crystal; system; method; remark; result
elementary step SiCl3* + * → SiCl2* + Cl* on CoSi2(111) with Si termination; -; rev-vdW-DF2; not checked against measurements; reaction energy with each species adsorbed separately 0.09 eV
Si(100)-(2×1):Cl with one Cl per dimer atom; reaction Si2H6 → SiH2(SiH3)* + H* (opening one of the surface's Si-Si bonds), 1.18 nm² supercell; rev-vdW-DF2//r2SCAN+rVV10; not checked against measurements; final-state energy with products adsorbed, relative to reactants at infinite separation 0.62 eV